Within rev-vdW-DF2, Zr_1 on clean AlN(10-10) (remark: the same calculation in r2SCAN+rVV10 missed its lab check on metal adatoms) is found to have an adatom adsorption energy, E_ads = E(slab+atom) − E(slab) − E(atom) of -4.859 eV.
Within PBEsol on r2SCAN geometries, F on O's site (1.1 Å outside the electrode's outer plane that the polarization points towards; nearest its centre are F at 0.0 Å, Zr at 2.2 Å and Ti at 2.2 Å) in a stack of TiN(111)–Hf0.5Zr0.5O2–TiN(111) sandwich structure with Hf0.5Zr0.5O2 in the orthorhombic phase (remark: atoms' shifts narrowly missed their lab check; one small model of the interface; includes a wider rearrangement of the stack; atoms move off their sites; the stack's own moments are left out) is found to have an initial-state O 1s XPS shift produced by the defect at a single atomic site 3.1 Å from its center of 0.08 eV, an initial-state Zr 3d XPS shift produced by the defect at a single atomic site 3.3 Å from its center of -0.35 eV, an initial-state O 1s XPS shift produced by the defect at a single atomic site 3.4 Å from its center of -0.02 eV and an initial-state Ti 2p XPS shift produced by the defect at a single atomic site 3.5 Å from its center of -0.19 eV.
The Mg_i defect in ordered GeSe0.25S0.75 (P-1) (alloy with an ordered atomic arrangement) was studied in r2SCAN+rVV10 (remark: the guest may have taken a host atom's site), where its magnesium Bader net charge at a total defect charge of 0 equals 1.63 e.
aqueous [Ta(C4H3O6)(OH)4]²⁻ (distorted octahedral, singlet, ligand bound by 1 alcohol O and 1 carboxyl O, protonated at alcohol O; ligand, in any protonation state: L-tartrate) was studied in ωB97M-V/SMD//B3LYP-D4 with no outer waters, where its bond order (Wiberg) of Ta with the ligand's alcohol O equals 0.77, its Ta–O(carboxyl) Wiberg bond index equals 0.41, its minimum Ta–OH Wiberg bond order equals 0.77 and its highest Wiberg bond index (WBI) between Ta and a hydroxide ligand equals 0.86.
the post-reaction complex of the gas-phase protolysis Zr(N(CH3)2)4 + HI → Zr(N(CH3)2)3I + HN(CH3)2 (calculated as a singlet) was studied in PW6B95-D3(BJ)//ωB97X-D3(BJ) (remark: not checked against measurements), where its relative enthalpy at 298 K (vs. separated reactants) equals -180.6 kJ mol⁻¹.
Within RPBE, an isolated Zn atom on TiN(111) capped with a complete layer of F on the lattice sites of the next N layer (non-reacted adsorption configuration) (remark: the same calculation in r2SCAN+rVV10 missed its lab check; an idealized termination) is found to have an E_bind vs. free atom (> 0 if bound) of 0.02 eV.
Within binary-encounter-Bethe (BEB) theory on G0W0 levels//ωB97X-D3(BJ), gaseous Hf(tBu)Cl3 (name: (tert-butyl)trichlorohafnium) (remark: not checked against measurements) is found to have a maximum total ionisation cross section by electron impact of 26.0 Å² and an incident electron energy at maximum ionization cross section of 70 eV.
A Ga atom (bonded to 4 O; 3.33 Å from the defect) at an O vacancy holding one H (charge -1; as H on metal; the missing O was bonded to 2 Ga and 1 Zn; nearest metals Ga at 1.5 Å, Ga at 1.7 Å, Zn at 2.3 Å, Ga at 3.2 Å and Ga at 3.3 Å) in amorphous In-Ga-Zn oxide (In:Ga:Zn = 1:3:2) was studied in DFT-r2SCAN (remark: not checked against measurements; a learned potential made the glass; metals trap two of the electrons, and in HSE06 such forms are almost never as stable as charge +1; without the cell's charged background, about 0.2 eV higher per unit of positive charge; with the core hole its sign may differ), where its Ga 1s binding energy shift without final-state effects, relative to the Ga average in the defect-free film equals -0.19 eV and its initial-state ΔBE(Ga 1s) vs. the same atom without the defect equals 0.07 eV.
The (0 1 -1 11) surface of Ti (P63/mmc) (unreconstructed, vicinal to (0001)) was studied in DFT-PBEsol (remark: not checked against measurements), where its vacuum work function equals 4.2 eV.
Within HSE06 ΔSCF on r2SCAN+rVV10 geometries, a C atom (bonded to 3 H and C) of intact adsorbed EtOH on bare anatase TiO2(101) (coverage 0.86 per nm²) is found to have a C 1s binding energy (referenced to the vacuum level of the adsorbate-free surface, calibrated to one measured line) of 290.46 eV.
Within ωB97X-D3(BJ), the reactant complex of the gas-phase ligand exchange TaH2(CH3O)3 + BH3 → TaH3(CH3O)2 + BH2OCH3 (singlet) is found to have a B–O separation for the bond created by the reaction of 2.95 Å and a B–O Mayer BO (bond made in the reaction) of 0.00.
Within DFT-r2SCAN, the In_i defect in zinc blende aluminum arsenide (F-43m) (at the global minimum of its migration energy profile) (remark: a rival form or path lies close; not checked against measurements) is found to have a lowest eigenvalue of the elastic dipole tensor in charge state +3, with the Fermi level at the VBM (positive for lattice expansion) of 11.1 eV, a second-largest principal value of the elastic dipole tensor P_ij at q = +3 with the Fermi level at the valence band edge (positive sign for expansion) of 12.7 eV and a highest elastic dipole principal value for the defect with charge +3, Fermi level at the top of the valence band (expansion positive) of 12.7 eV.